Calculations on the point defect Hf$_\text{Zr}$ in C$_{4}$SiTa$_{2}$Zr (space group P3m1) (1/4 substitution) with HSE yield a density of states N(E) averaged over approximately E$_{F}$ ± 0.4 eV of 0.349 states/eV per atom. With r²SCAN, we obtain for the neutral point defect Vac$_\text{Zr}$ (site 3 of 3) in C$_{8}$Ta$_{5}$Zr$_{3}$ (space group Cm) (supercell of 48 atoms) a density of states N(E) averaged over approximately E$_{F}$ ± 0.4 eV of 0.256 states/eV per atom. Calculations on NbTa$_{2}$W$_{5}$ (space group P2/m) with v2-sregTM yield a density of states N(E) averaged over approximately E$_{F}$ ± 0.4 eV of 0.584 states/eV per atom. With r²SCAN, we obtain for a neutral Hf vacancy (site 2 of 3) in Hf3Zr3CN5 (space group Pmm2) (24-atom cell) a density of states N(E) averaged over approximately E$_{F}$ ± 0.4 eV of 0.244 states/eV per atom. With GGA-PBEsol, we obtain for Na substituting for Zr in Hf2ZrIrAu2Al3 (space group Amm2) (1 in 4) a density of states N(E) averaged over approximately E$_{F}$ ± 0.4 eV of 0.553 states/eV per atom. With GGA-PBEsol, we obtain for AlO$_{6}$RuSr$_{2}$ (space group Fm$\bar{3}$m) (remark: not the ground state; doubtful: the moment doesn't fit the electron count, so bands are partly filled on this k-mesh) a density of states N(E) averaged over approximately E$_{F}$ ± 0.4 eV of 0.306 states/eV per atom, a near-E$_{F}$ spin polarization of 2.56 % and a maximum atom-resolved spin moment of 1.562 μ_B. Calculations on AsCrPd (space group Pnma) with vdW-DF yield a density of states N(E) averaged over approximately E$_{F}$ ± 0.4 eV of 0.321 states/eV per atom, a near-E$_{F}$ spin polarization of 55.19 % and a maximum atom-resolved spin moment of 3.070 μ_B. Calculations on Au$_{3}$Zr (space group Pmmn) with r²SCAN+D3(BJ)-ATM yield a density of states N(E) averaged over approximately E$_{F}$ ± 0.4 eV of 0.439 states/eV per atom. With GFN1-xTB (tight binding), we obtain for the point defect In$_\text{Si}$ (site 4 of 5) in CGe$_{4}$Si$_{5}$ (space group Cm) (1/20 substitution) a density of states N(E) averaged over approximately E$_{F}$ ± 0.4 eV of 0.172 states/eV per atom. With HSE, we obtain for Ag$_{2}$Au$_{2}$Mg$_{2}$ScZr (space group P$\bar{4}$m2) a density of states N(E) averaged over approximately E$_{F}$ ± 0.4 eV of 0.426 states/eV per atom. Calculations on Mg2RhAl3 (space group R-3m) with r²SCAN yield a density of states N(E) averaged over approximately E$_{F}$ ± 0.4 eV of 0.321 states/eV per atom. Calculations on Pd substituting for Cu in Nb2CuAl3 (space group P63/mmc) (8.33% Pd) with HISS yield a density of states N(E) averaged over approximately E$_{F}$ ± 0.4 eV of 0.208 states/eV per atom.